Computed values

At the r²SCAN level, a neutral interstitial nitrogen atom in Al9Ag2Ca3 (space group C2/m, #12) (relative to the pure elements, supercell of 28 atoms) shows a formation energy of -1.1 eV.
According to r²SCAN, the neutral sulfur vacancy (next to 2 Au) in AuLaS2 (space group Pc, #7) (relative to the pure elements, supercell of 32 atoms) has a formation energy of 2.4 eV.
According to HSE06, a neutral gallium-on-scandium antisite defect in Ga2Cu2ScCa (space group P-3m1, #164) (relative to the pure elements, supercell of 36 atoms) (remark: doubtful: it includes the strain energy of another functional's geometry) has a formation energy of 1.6 eV.
According to GGA-PBEsol, the neutral palladium vacancy (site 3 of 5) in Bi3Pd12Pt (space group P4/mmm, #123) (relative to the pure elements, supercell of 32 atoms) has a formation energy of 0.7 eV.
According to HSE06, the neutral aluminum vacancy (next to 8 Ru) in Al3RhRu2 (space group P4/mmm, #123) (relative to the pure elements, supercell of 24 atoms) (remark: doubtful: it includes the strain energy of another functional's geometry) has a formation energy of 5.7 eV.
At the GGA-PBEsol level, the neutral indium vacancy (next to 1 Ag and 8 Au) in In3AgAu6 (space group P2_1/m, #11) (relative to the pure elements, supercell of 40 atoms) shows a formation energy of 1.5 eV.
According to HSE06, a neutral Au vacancy in NiAuZn6 (space group P4/mmm) (32-atom cell, from the pure elements) (remark: doubtful: it includes the strain energy of another functional's geometry) has a formation energy of 0.8 eV.
According to r²SCAN, a neutral Sc vacancy in ScZrBi (space group I4/mmm) (30-atom cell, from the pure elements) has a formation energy of 1.6 eV.
At the HSE06 level, the neutral yttrium vacancy in Ga9AgY2 (space group P4/mmm, #123) (relative to the pure elements, supercell of 24 atoms) (remark: doubtful: it includes the strain energy of another functional's geometry) shows a formation energy of 2.8 eV.
According to HSE06, the neutral oxygen vacancy in Zr4CO (space group Pnc2, #30) (relative to the pure elements, supercell of 24 atoms) (remark: doubtful: it includes the strain energy of another functional's geometry) has a formation energy of 5.7 eV.
According to MACE-MPA-0 (machine-learned potential), the neutral cobalt vacancy (next to 6 Co, 2 Fe, 2 Mn and 2 Pt) in PtCo3Fe3Mn (space group P4mm, #99) (relative to the pure elements, supercell of 32 atoms) (remark: not the ground state) has a formation energy of 1.5 eV.
According to r²SCAN, the neutral nitrogen vacancy in MnHf3N (space group Cmcm, #63) (relative to the pure elements, supercell of 30 atoms) (remark: doubtful) has a formation energy of 3.9 eV.